First-principles data

Q: What does r2SCAN+rVV10 give for monoclinic silicon ditelluride (P21/c, No. 14)?
A: The exfoliation energy (E_exf) is 17.9 meV/Å², the energy of exfoliation is 92 meV atom⁻¹ and the ionisation energy I of the free-standing layer is 5.41 eV.

Task: estimate the r²SCAN result for a (001)-oriented surface of tetragonal Ca2CuFeO3S (P4/nmm, No. 129) (top layer a half layer of Cu, then S).
Answer: specific surface energy 0.93 J m⁻²

Task: estimate the HSE06 result for the nitrogen-fluorine pair (N_C–F_C) in 4H-carborundum (P63mc, No. 186).
Answer: (2+/0) CTL above the VBM 2.21 eV, (2+/0) CTL below the CBM 0.93 eV, (0/1-) CTL above the VBM 3.01 eV and (0/1-) CTL below the CBM 0.13 eV

Task: estimate the HSE06 result for Cr on Mg's site in Er2MgSe4 (Fd-3m) (remark: 4f levels left out).
Answer: (1+/0) CTL above the VBM 0.34 eV, (1+/0) CTL below the CBM 1.85 eV, (0/1-) CTL above the VBM 1.87 eV and (0/1-) CTL below the CBM 0.31 eV